First-principles data

formula; case; functional; remark; piezoelectric constant e33 [C/m²]
polar o-ZrO2 with 3.12% of the cations replaced by Ba and 1.56% of the O sites left vacant as compensation; (001) film with εxx = εyy = -3% in the film plane, one quasirandom Zr31BaO63 supercell, monodomain, index 1 for the long axis, index 3 for the polarization direction relative to fluorite; DFT (LDA); "not checked against measurements; functionals disagree widely"; -1.08